Calculated properties

PBEsol on r²SCAN+rVV10 geometries gives a nonpolar o-phase (Pbcn) ZrO₂ (111) film with 8 layers of metal ions and vacuum on both sides (indexed with a = 5.0 Å, b = 5.6 Å, c = 5.2 Å, no adsorbates) (remark: not checked against measurements; the Pbcn crystal isn't quite a minimum; it may have no barrier to the lower form; only metastable) a surface energy (mean of both faces) of 1.24 J/m2, an energy relative to the bulk monoclinic (P21/c) phase of 392.6 meV per cation and a magnitude of the difference between its faces' vacuum levels of 0.01 eV.